Simulation summary

| compound | system | functional | remark | free-surface segregation energy, ΔE_seg^FS, relative to substitutional solute in bulk Ir, for the lowest-energy site on either fracture surface (negative = segregation favored) [eV] |
|---|---|---|---|---|
| Mg at the Σ5 (001) twist grain boundary in fcc Ir | one segregated atom for every 0.74 nm² of boundary | DFT (r2SCAN) | not checked against measurements | -1.14 |